Compound & Space group & System & Theory & Remark & Result \\
\hline
Ba$_3$NbFe$_2$O$_9$ & P$\bar{3}$m1 & - & r2SCAN meta-GGA & - & mean density of states in a window of roughly ±0.4 eV centred on E$_F$ 0.145 states/eV per atom; spin polarization ratio near the Fermi energy 46.76 %; maximum local spin moment 3.758 μB \\
UNi$_4$Al & F$\bar{4}$3m & neutral nickel-on-aluminum antisite defect, 24-atom cell & r2SCAN meta-GGA & - & average displacement of first-nearest-neighbor atoms away from the defect site -0.015 Å; largest displacement of a host atom 0.137 Å \\
ScMnRuSi$_2$ & I$\bar{4}$m2 & neutral manganese-on-scandium antisite defect, 25-atom cell, from the pure elements & HSE06 hybrid DFT & doubtful: it includes the strain energy of another functional's geometry & formation energy 2.41 eV \\
BaCu$_4$P$_2$ & R$\bar{3}$m & - & PET-MAD-S 1.6 (machine-learned potential) & - & bulk modulus 86 GPa \\
Al$_5$P$_2$As$_2$Sb & Cm & - & PET-OMAD-S (machine-learned potential) & - & bulk modulus 69 GPa \\
ScNiAl$_5$ & P4/mmm & - & DFT (PBEsol) & - & volume 15.9 Å³ per atom \\
Fe$_2$Co$_3$ & I4/mmm & iridium incorporated on the cobalt sublattice (8-fold site), 1 in 15 & MACE-MPA-0 (machine-learned potential) & - & substitution energy 0.31 eV \\
alpha-HgS & - & carbon incorporated on the sulfur sublattice, 1 in 12 & CAM-B3LYP & - & calculated occupied-unoccupied gap 4.107 eV \\
CaPd$_4$In$_2$ & - & (100)-oriented slab, about 12 Å thick (on the ordered crystal's own axes) & DFT-LDA & - & vacuum work function 3.82 eV \\
Al2InGaN4 & Cm & - & SevenNet-l3i5+D3(BJ) (machine-learned potential) & - & volume 11.9 Å³ per atom \\
Ca$_6$Pd$_2$Ge (10$\bar{1}$0) surface & P$\bar{6}$2m & 13.4 Å film & DFT (PBEsol) & - & mean density of states in a window of roughly ±0.2 eV centred on E$_F$ 0.811 states/eV per atom \\
In$_6$AlAs$_4$Sb$_3$ & Cm & magnesium incorporated on the indium sublattice (site 3 of 6), 1 in 18 & DFT (PBEsol) & - & calculated occupied-unoccupied gap 0.000 eV \\
Ag$_2$CuPS$_4$ (100) surface & I$\bar{4}$ & 11.1 Å film & HSE06 hybrid DFT & - & calculated smallest valence-to-conduction band gap at the same k-point 2.974 eV \\
Mg2CdZnTe4 & R3m & (11-20) surface, 9.0 Å film & r2SCAN meta-GGA & - & E$_{vac}$ − E$_{VBM}$ 5.80 eV \\
La$_8$Ag$_2$Al & C2/m & - & r2SCAN meta-GGA & - & minimum nearest-neighbour distance 2.990 Å \\
Sr$_2$PdAuIn$_4$ & Amm2 & - & DFT (PBEsol) & - & bulk modulus 54 GPa \\
CuAsO$_4$ (110) surface & I4$_1$md & 4.5 Å film & r2SCAN meta-GGA & - & surface energy 0.45 J/m2 \\
Ca$_2$MgO$_3$ & P$\bar{3}$m1 & - & DFT (PBEsol) & - & elastic stiffness constant C$_{13}$ 66.64 GPa; elastic stiffness constant C$_{33}$ 252.1 GPa; elastic stiffness constant C$_{44}$ 85.61 GPa; polycrystalline Poisson's ratio ν (Hill average) 0.234; longitudinal sound velocity v$_l$ (polycrystalline) 8.181 km/s; polycrystalline transverse sound velocity 4.818 km/s \\
SrSc2O4 & Fd-3m & - & r²SCANh & - & calculated max. energy gap near E$_F$ 5.014 eV; calculated occupied-unoccupied gap 5.014 eV \\
MnFeNi$_2$ (11$\bar{2}$0) surface & R3m & 4.9 Å film & HSE06 hybrid DFT & doubtful: the result may owe much to the strain of another method's geometry & vacuum work function 3.99 eV \\
Ca$_3$MnNiO$_6$ & R$\bar{3}$c & neutral nickel-on-manganese antisite defect, 44-atom cell & HSE06 hybrid DFT & not the ground state & calculated max. energy gap near E$_F$ 3.211 eV; calculated occupied-unoccupied gap 3.211 eV; net spin magnetisation per cell 17 μB; maximum local spin moment 2.722 μB \\
MoCr2 & P63/mmc & neutral C interstitial, 36-atom cell, Cr-rich & r²SCAN+rVV10 & - & formation energy 0.20 eV \\
Na$_3$TaS$_4$ & I$\bar{4}$2m & - & DFT (PBEsol) & - & reciprocal of the direction-averaged inverse hole effective mass 3.447 m0; G$_{Hill}$ 5.75 GPa; aggregate Young's modulus Y (VRH) 15.97 GPa; elastic stiffness constant C$_{11}$ 32.06 GPa; elastic stiffness constant C$_{12}$ 20.06 GPa \\
Au$_9$CuIn$_2$ & P4/mmm & platinum incorporated on the gold sublattice (site 3 of 4), 1 in 18 & r2SCAN meta-GGA & - & mean density of states in a window of roughly ±0.4 eV centred on E$_F$ 0.298 states/eV per atom \\